AgMg15Si8 (No. 8); r2SCAN meta-GGA; electronic density of states near the Fermi level (within about 0.4 eV) 0.216 states/eV per atom
Pb2SSe (No. 129), Bi_Pb (next to 1 S and 5 Se), 1 out of 16; DFT (PBEsol) (remark: doubtful); substitutional energy 0.4 eV
AuNb6Ni (No. 200); AM05; electronic density of states near the Fermi level (within about 0.4 eV) 1.183 states/eV per atom
CoCu2Al, (11-20) film, about 8 Å thick, with Sn for the outermost Al; DFT-LDA; work function Φ 4.4 eV
Se6TaTe2W3 (No. 25), Bi_Se (site 1 of 3), dopant: Bi, 2.78%; optB88-vdW; electronic density of states near the Fermi level (within about 0.4 eV) 0.335 states/eV per atom
Na2ThF6 (P321), (10-10) surface, 5.2 Å film; HISS; computed E_g (direct) 9.266 eV
coesite (silica), Zn_Si (site 1 of 2), 1 out of 8; DFT-LDA; net magnetic moment of the simulation cell (spin only) 2 Bohr magnetons; maximum local spin moment 0.287 Bohr magnetons
stannite-type Cu2GeHgS4, Pd_Cu, 1 out of 8; r²SCAN0 (remark: doubtful); net magnetic moment of the simulation cell (spin only) 1 Bohr magnetons; maximum local spin moment 0.473 Bohr magnetons
TaNbW2 (P4mm); MS0; electronic density of states near the Fermi level (within about 0.4 eV) 0.643 states/eV per atom; NbW–TaW mixing energy (P4/nmm endmembers as reference) -1.160 meV atom⁻¹
CaFe2PSi (No. 107), V_Si[0], supercell size: 25 atoms; r²SCAN+rVV10 (remark: doubtful); near-E_F spin polarization -19.44 %; maximum local spin moment 2.408 Bohr magnetons
Hf2S4Se2Ta (No. 164), P_S (site 2 of 2), 1 out of 16; r2SCAN meta-GGA (remark: doubtful: it includes the strain energy of another functional's geometry); substitutional energy 2.6 eV
AlNaP2Se6, ultrathin sheet; DFT (PBEsol); E_vac − E_CBM 3.9 eV
mitrofanovite Pt3Te4 (R-3m), V substituting for Pt (next to 3 Pt and 3 Te), 1 in 12; optB88-vdW; electronic density of states near the Fermi level (within about 0.4 eV) 0.373 states/eV per atom
MgZnTe2 (Pnma); HSE06 hybrid DFT; computed E_g (direct) 2.657 eV
Ge2TaTi2Zr (No. 99), V_Ta[0], supercell size: 24 atoms; WC; electronic density of states near the Fermi level (within about 0.4 eV) 0.819 states/eV per atom
MoNb2S8Zr (No. 156), Mo_S[0] (site 4 of 8), supercell size: 36 atoms; r2SCAN meta-GGA (remark: doubtful: a label or description may not fit the structure that was computed); electronic density of states near the Fermi level (within about 0.4 eV) 0.337 states/eV per atom; near-E_F spin polarization 20.93 %; net magnetic moment of the simulation cell (spin only) 1.645 Bohr magnetons; maximum local spin moment 1.865 Bohr magnetons